According to r2SCAN+rVV10, Rb₂H₄TeO₆ (No. 15) has an average Bader charge of Rb of 0.89 e, an average Bader charge of H of 0.62 e, an average Bader charge of Te of 3.40 e and an average Bader charge of O of -1.28 e.
According to r2SCAN, Na₂ZnGe₂S₆ (No. 9) has an average Bader charge of Na of 0.88 e, an average Bader charge of Zn of 0.95 e, an average Bader charge of Ge of 1.44 e and an average Bader charge of S of -0.93 e.
At the r2SCAN level, Mg₃Au₄In (No. 123) shows an average Bader charge of Mg of 1.63 e, an average Bader charge of Au of -1.37 e and an average Bader charge of In of 0.60 e.
According to r2SCAN, ordered CsHg₀.₅Zn₁.₅F₆ (No. 12) has an average Bader charge of Cs of 0.95 e, an average Bader charge of Hg of 1.60 e, an average Bader charge of Zn of 1.63 e and an average Bader charge of F of -0.70 e.
According to r2SCAN+rVV10, Ba5P3 (P63/mcm) has an average Bader charge of Ba of 1.19 e and an average Bader charge of P of -1.89 e.
According to r2SCAN, NiAsS (No. 31) has an average Bader charge of Ni of 0.41 e, an average Bader charge of As of 0.23 e and an average Bader charge of S of -0.63 e.
At the r2SCAN+U level, Sr₂MnPdO₆ (No. 148) shows an average Bader charge of Sr of 1.62 e, an average Bader charge of Mn of 1.99 e, an average Bader charge of Pd of 1.50 e and an average Bader charge of O of -1.12 e.
According to r2SCAN+rVV10, C₂₀H₁₂N₄NiS₈ (No. 2) has an average Bader charge of Ni of 0.60 e, an average Bader charge of C of 0.11 e, an average Bader charge of N of -1.22 e, an average Bader charge of H of 0.05 e and an average Bader charge of S of 0.17 e.